First-principles data

With Boltzmann equation in r2SCAN, we obtain for RbScO₂ [R3̄m] a r2SCAN BTE coherent share of κ_lat at 300 K of 2.22 %, a κ_L,max/κ_L,min at 300 K (r2SCAN, BTE) of 1.62, a lowest directional κ_L at 300 K (r2SCAN, phonon BTE) of 6.07 W m⁻¹ K⁻¹, a mean phonon Γ/ω at 300 K (r2SCAN BTE) of 2.53 % and an avg. lattice thermal conductivity (LTC) at 300 K with the r2SCAN meta-GGA of 8.58 W m⁻¹ K⁻¹.